Calculated properties

* bond scission of adsorbed CH$_{3}$CH$_{2}$CHC that gives CH$_{2}$CH$_{2}$CHC* and H* on rhodium (211): harmonic transition-state theory on rev-vdW-DF2 (remark: this method missed its lab check on barriers) log10 of the rate constant of the forward reaction in s⁻¹ at 200 °C 7.4, log10 of the rate constant of the forward reaction in s⁻¹ at 300 °C 8.3, log10 of the rate constant of the forward reaction in s⁻¹ at 400 °C 8.8, log10 of the reverse reaction rate per site in s⁻¹ at unit coverages and 300 °C 7.2
* decomposition of adsorbed CCHC to adsorbed CHC and adsorbed atomic carbon on the Ru(10$\bar{1}$1) surface: harmonic transition-state theory on rev-vdW-DF2 (remark: this method missed its lab check on barriers) log10 of the rate constant of the forward reaction in s⁻¹ at 200 °C 10.1, log10 of the rate constant of the forward reaction in s⁻¹ at 300 °C 10.6, log10 of the rate constant of the forward reaction in s⁻¹ at 400 °C 11.0, log10 of the reverse reaction rate per site in s⁻¹ at unit coverages and 300 °C 3.1
* SiCH3* → CH3* + Si* on Mo(110): harmonic transition-state theory on RPBE//rev-vdW-DF2 log10 of the rate constant of the forward reaction in s⁻¹ at 200 °C -3.0, log10 of the rate constant of the forward reaction in s⁻¹ at 300 °C -0.4, log10 of the rate constant of the forward reaction in s⁻¹ at 400 °C 1.5, log10 of the reverse reaction rate per site in s⁻¹ at unit coverages and 300 °C 3.3